1. (010)-oriented Sr<sub>5</sub>Cu<sub>12</sub>GeSi<sub>6</sub>Se<sub>24</sub> surface in C2: r²SCAN surface energy 0.24 J/m2
2. zinc gallium tin antimonide Zn<sub>5</sub>Ga<sub>16</sub>Sn<sub>3</sub>Sb<sub>24</sub> in P2, (001) surface: r²SCAN surface energy 0.55 J/m2
3. (0001)-oriented LaThB<sub>4</sub>C<sub>2</sub> surface in R-3m: PBEsol surface energy 1.48 J/m2
4. lanthanum yttrium aluminum oxide La<sub>3</sub>Y<sub>2</sub>Al<sub>3</sub>O<sub>12</sub> in Ia-3d, (100) surface: PBEsol (remark: may be polar) surface energy 1.47 J/m2
5. Fe-Pt-Al compound Fe<sub>2</sub>Pt<sub>3</sub>Al in C2/m, (100) surface: r²SCAN surface energy 2.09 J/m2
6. Zr-Mn-Al compound ZrMnAl in Cmcm, (110) surface: r²SCAN surface energy 1.98 J/m2
7. lanthanum silver titanium oxide LaAgTi<sub>2</sub>O<sub>6</sub> in R32, (02-21) surface: r²SCAN surface energy 0.96 J/m2
8. (10-11)-oriented Pt<sub>7</sub>IrO<sub>15</sub>F surface in P3<sub>2</sub>: r²SCAN surface energy 1.44 J/m2
9. Ti-Cu-Au compound Ti<sub>4</sub>CuAu<sub>3</sub> in Pmm2, (001) surface: PBEsol surface energy 1.86 J/m2
10. scandium gallium sulfide ScGaS<sub>3</sub> in P31c, (10-11) surface: r²SCAN+rVV10 (remark: perhaps lowered by a distortion) surface energy 0.85 J/m2
11. Zr2GeSiSe2 in P-4m2, (001) surface: r²SCAN surface energy 0.21 J/m2
12. (011)-oriented PtIn<sub>14</sub>Ge<sub>6</sub>S<sub>28</sub> surface in P-1: r²SCAN surface energy 0.26 J/m2
13. CuO2 in P21/c, (100) surface: r²SCAN+U+rVV10 surface energy 0.48 J/m2
14. Mg9Zn3GeSe13 in R3, (52-70) surface: r²SCAN surface energy 0.44 J/m2
15. (010)-oriented HgAl<sub>2</sub>SiO<sub>6</sub> surface in C2: r²SCAN (remark: may be polar) surface energy 1.07 J/m2
16. (201)-oriented ordered Ta<sub>0.5</sub>Nb<sub>0.5</sub> surface in Cmmm: r²SCAN surface energy 2.59 J/m2